Computed values

FeCsSiO4 (F-43m) | DFT (r2SCAN) | E_form: -2.35 eV/atom
RhSr2O5 (P212121) | DFT (r2SCAN) | E_form: -1.94 eV/atom
PtSn3O5 (C2/c) | r2SCAN+rVV10 | E_form: -1.65 eV/atom
MnLi9F10 (Cmmm) | hybrid DFT (HSE06) | E_form: -2.93 eV/atom
IrHfSiTe6 (P21/m) | r2SCAN+rVV10 | E_form: -0.50 eV/atom
BiAu2AgO (I4/mmm) | r2SCAN+rVV10 | E_form: -0.33 eV/atom
CrNi4MgO7 (C2/m) | hybrid DFT (HSE06) | E_form: -1.74 eV/atom
ScZn3AgSe5 (P3m1) | r2SCAN+rVV10 | E_form: -0.96 eV/atom
MnCuGeO4 (Pnma) | r2SCAN+U | E_form: -1.60 eV/atom
AlMn3Nb3Si2 (P-62m) | DFT (r2SCAN) | E_form: -0.46 eV/atom
Ru3Te5 (Cm) | r2SCAN+rVV10 | E_form: -0.34 eV/atom
Ga6Fe8Mn2Cd5S28 (I-42m) | DFT (r2SCAN) | E_form: -0.70 eV/atom
ZrWTe4 (P-6m2) | r2SCAN+rVV10 | E_form: -0.45 eV/atom
Rh2Mn3Li2O10 (I41) | r2SCAN+U | E_form: -1.75 eV/atom
TaMnN2 (Cm) | DFT (r2SCAN) | E_form: -0.93 eV/atom
ScGeIF5 (Cm) | r2SCAN+rVV10 | E_form: -2.90 eV/atom
Ir2CoAl (P4/mmm) | DFT (r2SCAN) | E_form: -0.44 eV/atom
IrO7N2 (Cmcm) | r2SCAN+rVV10 | E_form: -0.36 eV/atom
CoMoMg (P63/mmc) | DFT (r2SCAN) | E_form: 0.34 eV/atom
W2TiO7 (P-1) | HSE06+D3 | E_form: -2.24 eV/atom
zinc-blende SnSi, no spin | r2SCAN+rVV10 | E_form: 0.15 eV/atom
Co4BaN2 (P-1) | DFT (r2SCAN) | E_form: -0.19 eV/atom
PdAg3YO4 (Pnma) | hybrid DFT (HSE06) | E_form: -1.15 eV/atom
ZrGa2O3 (P-31m) | DFT (r2SCAN) | E_form: -2.22 eV/atom
Tc4Cu3CaO12 (Im-3) | r2SCAN+U | E_form: -1.69 eV/atom
CrTiF7 (C2221) | r2SCAN+U+rVV10 | E_form: -3.33 eV/atom
rock-salt barium oxide (Fm-3m) | DFT (r2SCAN) | E_form: -2.76 eV/atom; vs experiment: formation enthalpy = -554 kJ/mol (298 K)
Co7La2 (R-3m) | DFT (r2SCAN) | E_form: 0.06 eV/atom
Ba2Sb (I4/mmm) | r2SCAN+rVV10 | E_form: -1.06 eV/atom
Mn2WTi2C2 (I4/mmm) | DFT-PBEsol | E_form: -0.49 eV/atom
gamma2-Al8Mn5 (R3m) | DFT (r2SCAN) | E_form: -0.18 eV/atom; vs experiment: formation enthalpy = -40.8 kcal/mol (298 K)
Al2KSbO6 (Cm) | DFT (r2SCAN) | E_form: -2.54 eV/atom